Simulation summary

Ti4Sn2CO in P-3m1, no. 164
functional: r2SCAN
bulk modulus: 140 GPa

NdMgNi4H7 in F-43m
functional: r2SCAN
mean Bader basin volume (Nd): 18.5 Å³
mean Bader basin volume (Mg): 5.5 Å³
mean Bader basin volume (Ni): 12.4 Å³
mean Bader basin volume (H): 5.4 Å³

BiAuS2 in P1, no. 1
functional: r2SCAN+rVV10 shifted to the HSE06 gap
theoretical onset above band gap: 0.13 eV
onset of direct absorption at 10 per μm: 2.23 eV
direct absorption at 589 nm: 7.6 per μm
efficiency of an ideal solar cell 0.5 μm thick by direct absorption: 27.9 %

Sn4AsSe3 in I4/mmm, no. 139
functional: r2SCAN+rVV10
interband ε2 (0.5 eV): 51
interband ε2 (0.75 eV): 22
interband ε2 (1 eV): 19
interband ε2 (1.25 eV): 18
interband ε2 (1.5 eV): 27
interband ε2 (2 eV): 43

RhIBr2 in C2/m, no. 12
functional: r2SCAN+rVV10
field gradient Vzz (Rh): 1.42 ×10²¹ V/m²
field gradient's asymmetry (Rh): 0.11
field gradient Vzz (I): -70.1 ×10²¹ V/m²
field gradient's asymmetry (I): 0.19
quadrupole coupling size (I): 1166 MHz
highest NQR line (I): 347 MHz

Np(PO4)F2 in Pmmn, no. 59
functional: r2SCAN+rVV10
volume: 16.8 Å³/atom

Li2GeTeO6 in R3, no. 146
functional: r2SCAN
electron mass (in the ab plane): 0.50 m_e
electron mass (along c): 0.76 m_e

NbPtGa in P63/mmc, no. 194
functional: r2SCAN
field gradient Vzz (Nb): -11.8 ×10²¹ V/m²
field gradient's asymmetry (Nb): 0.00
quadrupole coupling size (Nb): 91.0 MHz
highest NQR line (Nb): 15.2 MHz
field gradient Vzz (Ga): 7.38 ×10²¹ V/m²
field gradient's asymmetry (Ga): 0.00

Tl3SeF in P21/m
functional: r2SCAN+rVV10 shifted to the HSE06 gap
theoretical onset above band gap: 1.01 eV
onset of direct absorption at 10 per μm: 1.84 eV
direct absorption at 589 nm: 15 per μm
efficiency of an ideal solar cell 0.5 μm thick by direct absorption: 5.2 %

Rb2LaPrO4 in P2/m, no. 10
functional: r2SCAN
volume: 19.5 Å³/atom

Sc5TiAl6 in Immm, no. 71
functional: r2SCAN
nearest neighbours (Ti–Al): 2.81 Å
nearest neighbours (Sc–Al): 2.86 Å

WMoNiRu in Pmmm
functional: r2SCAN
colour CIELAB (L*): 83
colour CIELAB (a*): 0.00
colour CIELAB (b*): -2
colour CIELAB (C*): 2